Computed values

PtCoIr2(1 1 0) surface [P4mm], 5.7 Å film by vdW-DF-C09 (remark: doubtful) -> magnetic moment per atom 0.33 μB/atom
Ni2Co3Ir(11-20) surface [P3m1], 5.1 Å film by DFT (LDA) -> magnetic moment per atom 1.19 μB/atom
NiUSb2(1 0 0) surface [P4/nmm], 8.6 Å film by DFT-PBEsol -> magnetic moment per atom 0.45 μB/atom
PtNiCo8Ir2 [C2] by DFT-r2SCAN -> magnetic moment per atom 1.42 μB/atom
Al2Cr(0 0 1) surface [I41/amd], 5.8 Å film by DFT (LDA) -> magnetic moment per atom 1.02 μB/atom
VZr2Te4 [C2/m] by DFT-PBEsol -> magnetic moment per atom 0.31 μB/atom
rock-salt chromium mononitride [Fm-3m] by DFT-PBEsol (remark: not the ground state) -> magnetic moment per atom 0.93 μB/atom
Ni2Co, (001) surface slab, about 10 Å thick, with Si for the outermost Ni by HSE03 -> magnetic moment per atom 0.93 μB/atom